PBEsol ΔSCF on r2SCAN+rVV10 geometries gives a surface Ta atom (bonded to H and 3 N, and to 2 C and S of the adsorbate; 0.1 Å above the adsorbate-free surface's top heavy atom) beside reacted EtSH (split into C2H5 (on Ta), S (on Ta) and H (on Ta)) on bare θ-TaN(0001), ending in Ta (coverage 1.12 per nm²) (remark: its lab check passed, but had no case like this; the surface is metastable, as it has a lower form; its calibration, in a metal, may not carry over; other products may be lower) a binding energy of the Ta 4f7/2 photoemission line (zero at the Fermi level, calibrated using one measured line) of 23.15 eV.
DFT (r2SCAN) gives an O atom (bonded to 2 Ga and 1 Zn at 1.83 to 1.91 Å) in a-GaZnO (Ga:Zn = 2:1) (sample 6, generated by quenching, no defect introduced) (remark: such values missed their lab check; a learned potential made the glass) a C_Q (e²qQ/h) of ¹⁷O of 5.44 MHz and an asymmetry parameter η of the electric field gradient tensor of 0.10.